Calculated properties

1. Sn$_4$Au$_4$Hf$_3$ (space group I$\bar{4}$2m, No. 121): DFT-r2SCAN Hf–Au nearest-neighbor distance 2.71 angstrom, Au–Sn nearest-neighbor distance 2.74 angstrom
2. MgLiNaGe (space group F$\bar{4}$3m, No. 216): DFT-r2SCAN Li–Ge nearest-neighbor distance 2.88 angstrom, Na–Li nearest-neighbor distance 2.88 angstrom, Na–Mg nearest-neighbor distance 2.88 angstrom
3. Pb$_2$Cd$_2$Rb$_3$Cs (space group Pm, No. 6): DFT-r2SCAN Cd–Pb nearest-neighbor distance 2.85 angstrom, Rb–Pb nearest-neighbor distance 3.90 angstrom, Cs–Rb nearest-neighbor distance 3.97 angstrom, Rb–Rb nearest-neighbor distance 3.99 angstrom
4. ZrCrLi$_2$S$_4$ (space group P2/m, No. 10): DFT-r2SCAN Cr–S nearest-neighbor distance 2.46 angstrom, Zr–S nearest-neighbor distance 2.54 angstrom, Li–S nearest-neighbor distance 2.58 angstrom
5. ZnRu$_4$Ti$_3$ (space group P4/mmm, No. 123): DFT-r2SCAN Ti–Ru nearest-neighbor distance 2.58 angstrom, Ru–Zn nearest-neighbor distance 2.64 angstrom
6. PdHfSi (space group Pnma, No. 62): DFT-r2SCAN Pd–Si nearest-neighbor distance 2.48 angstrom, Hf–Si nearest-neighbor distance 2.73 angstrom
7. SnGa$_2$ (space group P6$_3$/mmc, No. 194): DFT-r2SCAN Ga–Ga nearest-neighbor distance 2.73 angstrom, Ga–Sn nearest-neighbor distance 3.27 angstrom
8. Zn$_2$AgBa (space group Cmcm, No. 63): DFT-r2SCAN Ag–Zn nearest-neighbor distance 2.66 angstrom, Ba–Ag nearest-neighbor distance 3.23 angstrom